Computed values

formula & space group & system & functional & remark & E_f [eV] \\
\hline
W-Mo compound W5Mo7 & P2/m, #10 & neutral W vacancy (site 3 of 4), 24-site supercell, μ_W at the W-rich limit & SCAN+rVV10 & doubtful: it includes the strain energy of another functional's geometry & 3.57 \\
Sc-Cu-Al compound Sc2Cu3Al & P63/mmc, #194 & neutral Al vacancy, pure-element reservoirs, 36-atom supercell & MACE-MPA-0 (machine-learned potential) & - & 2.48 \\
Ba-Pd-In-Sn compound Ba2Pd4InSn3 & P-4m2, #115 & neutral Pd vacancy (site 2 of 3), pure-element reservoirs, 30-atom supercell & r²SCAN+SOC & doubtful: it includes the strain energy of another functional's geometry & 1.23 \\
ordered HfAs0.5P0.5 & R3m, #160 & neutral Hf vacancy (site 2 of 2), pure-element reservoirs, 52-atom supercell & r²SCAN & - & 3.45 \\
Zr-Pd-Ni-Al compound Zr2PdNi3Al2 & P3m1, #156 & neutral Ni on the Al site (next to 6 Ni), pure-element reservoirs, 32-atom supercell & PET-OMat-S (machine-learned potential) & - & 1.40 \\
ordered PbS0.25Se0.25Te0.5 & P2/m, #10 & neutral Se on the S site, pure-element reservoirs, 32-atom supercell & PBEsol & - & -0.04 \\
potassium niobium arsenide K7NbAs4 & Pmn21, #31 & neutral K vacancy (11-fold site), pure-element reservoirs, 24-atom supercell & SevenNet-l3i5+D3(BJ) (machine-learned potential) & - & 1.12 \\
ordered Ga0.5Al0.5P0.75As0.25 & Cmm2, #35 & neutral P on the As site, pure-element reservoirs, 32-atom supercell & WC & doubtful: it includes the strain energy of another functional's geometry & -0.26 \\
Ta-W-Mo compound Ta3W3Mo2 & Amm2, #38 & neutral Ta vacancy (next to 2 Mo, 2 Ta and 4 W), pure-element reservoirs, 32-atom supercell & HSE06 & doubtful: it includes the strain energy of another functional's geometry & 4.75 \\
Pd-Cu-Ga compound Pd5CuGa6 & C2/m, #12 & neutral Cu on the Pd site (site 3 of 3), pure-element reservoirs, 36-atom supercell & PBEsol & - & 1.07 \\
Cd7S5Se2 & I-4m2, #119 & neutral S vacancy (site 2 of 3), pure-element reservoirs, 28-atom supercell & HSE06 & - & 2.98 \\
lanthanum palladium gold antimonide La2Pd4AuSb3 & P-4m2, #115 & neutral Sb vacancy (4-fold site), pure-element reservoirs, 30-atom supercell & PBEsol & - & 2.44 \\
FeIr2Rh & Pmm2 & neutral Rh vacancy, 32-atom cell, from the pure elements & PET-OMat-S (machine-learned potential) & not the ground state & 2.13 \\
ordered Ge0.75Si0.25 & R-3, #148 & neutral Si vacancy, 64-site supercell, μ_Si at the Si-rich limit & MACE-MPA-0 (machine-learned potential) & - & 1.41 \\
titanium gold indium nitride Ti4AuInN2 & P-6m2, #187 & neutral Ti on the Au site, pure-element reservoirs, 32-atom supercell & vdW-DF-cx & doubtful: it includes the strain energy of another functional's geometry & 0.72 \\
hafnium titanium carbide Hf5Ti2C7 & P-1, #2 & neutral Hf vacancy (site 3 of 3), pure-element reservoirs, 42-atom supercell & LDA & doubtful: it includes the strain energy of another functional's geometry & 9.82 \\